DFT results

- pristine (100) surface of TiN, reaction Ru(EtCp)(dmpd) → Ru(EtCp)* + dmpd* (Ru(EtCp)(dmpd) = (2,4-dimethylpentadienyl)(ethylcyclopentadienyl)ruthenium) at a full inhibitor layer of ethanol (bound by EtOH → C2H5O* + ½ H2; 6.7 per nm²), in-plane cell area 1.78 nm²: r²SCAN+rVV10 (remark: not checked against measurements; a surface atom is drawn up, over an unknown barrier; from a constrained structure, not a true saddle) transition-state energy (relative to the separated reactants) 6.63 eV, activation barrier (from the adsorbed state) 7.17 eV, shift of the transition-state energy by the inhibitor (inhibited less uninhibited surface, each at its best site) 6.54 eV